* H-ended Si(111), one H bonded to each top-layer Si atom, reaction Si-H* + MoO2Cl2 → Si-MoO2Cl* + HCl (ligand exchange on a hydrogen-ended surface), slab model with a 1.15 nm² lateral cell: transition-state theory on rev-vdW-DF2//r²SCAN+rVV10 (remark: not checked against measurements) lg(k/s⁻¹), adsorbed state → TS, at 300 °C 0.4, lg(k/s⁻¹), adsorbed state → TS, at 400 °C 2.2